Simulation summary

ZrHfAs₂P₂ (No. 6) (-1.2% uniaxial strain parallel to [100]) was studied in DFT-PBE, where its density of states within about 0.4 eV of the Fermi level equals 0.179 states/eV per atom, its energy relative to the unstrained cell equals 1.512 meV/atom and its uniaxial stress, positive in tension equals -2.155 GPa.
rutile SnO₂ (No. 136) (biaxially strained by +1% in the (110) plane) was studied in DFT (LDA), where its lowest optical phonon at the zone centre (negative if imaginary) equals 103.3 cm⁻¹.